Calculated properties

Ti8V2CuSn6 (space group P-31m) | GGA-PBE | average volume per atom: 18.2 Å³/atom
hexagonal close-packed Ti | r²SCAN (remark: without LO-TO splitting) | highest phonon wavenumber at q = 0 (without LO–TO splitting): 170 cm-1
HfSn3Se6S2, sheet, -1.5% biaxial strain in its plane | PET-MAD-S 1.6+D3(BJ) (machine-learned potential) | strain energy per atom: 4.917 meV per atom | average in-plane stress (tensile positive): -1.313 N/m
Pb2NCl (space group R-3m), at 1 GPa | GGA-PBEsol | N(E) within ~0.2 eV of E$_{F}$: 0.125 states/eV per atom
NiRu$_{3}$ (space group Pmmm), 2.5 GPa | GGA-PBEsol | longest Ru–X distance (X = first-shell neighbor): 2.664 Å | volume strain ε$_{V}$: -0.775 %
SbNbC2 (space group P63mc) | PET-OMat-S (machine-learned potential) | formation energy: 0.68 eV per atom
Co$_{5}$Fe$_{3}$ (space group Pmm2), +1.5% [001] uniaxial strain | GGA-PBE | a: 2.802 Å | unit-cell edge length b: 4.014 Å | c lattice constant: 8.154 Å | mass density: 8.368 g/cm3 | average nearest-neighbor distance: 2.435 Å | shortest Fe nearest-neighbour distance: 2.418 Å
Ti$_{2}$CN (space group R$\bar{3}$m), 7.5 GPa | optB86b-vdW | N(E) within ~0.2 eV of E$_{F}$: 0.318 states/eV per atom | average electron speed at the Fermi level: 6.177 10⁵ m/s